α-cristobalite SiO2(101) slab terminated by 4.9 single Si–OH groups per nm² of surface, etch step (*NH)(*O)2SiF + HCl(g) → (*NH)(*O)SiClF + *OH (HCl breaking the Si-O back bond; NH in place of one of the site's O neighbours), A_cell = 1.63 nm² by r2SCAN+rVV10 → Si-Cl distance at the transition state (a bond that the reaction forms) 2.36 Å, O-H distance at the transition state (a bond that the reaction forms) 0.98 Å, scissile Cl–H bond length in the transition structure 2.16 angstrom, scissile Si–O bond length in the transition structure 1.86 angstrom
Si0.5Ge0.5(100)-(2×1), with one Cl on each dimer atom, etch step Cl(g) → Cl (on its neighbour Si), with none of the surface's bonds parted (the first reaction of Cl• near the Si-Si back bond of (*Ge)(*GeCl)(*Si)SiCl), 1.22 nm² slab cell by r2SCAN+rVV10 (remark: its electronic state is in doubt; one random arrangement of the alloy; the etchant has already bound at the start; the saddle may be that of another motion) → interatomic Si-Cl distance in the activated complex (bond made by the reaction) 2.58 angstrom, lower bound on the imaginary frequency of the transition state 78 cm-1